Calculated properties

ZrBr (space group R-3m, #166), holes | r2SCAN + spin-orbit coupling (remark: The undoped crystal's own electrons and holes change the coefficient by 10 μV/K or more up to 10²⁰ per cm³ at 300 K, up to 10²⁰ at 600 K and up to 10²⁰ at 900 K, and the second set's often at heavier doping and lower temperature too. Those values, of which some even have their sign reversed, hang on the gap, and on giving electrons and holes the same relaxation time. r2SCAN usually makes a gap too narrow. HSE06 gives these bands a gap of 0.14 eV) | (S²σ/τ)_max at room temperature 3.2 ×10¹⁰ W/(m K² s) | (S²σ/τ)_max at T = 600 K 4.1 ×10¹⁰ W/(m K² s) | (S²σ/τ)_max at T = 900 K 4.7 ×10¹⁰ W/(m K² s)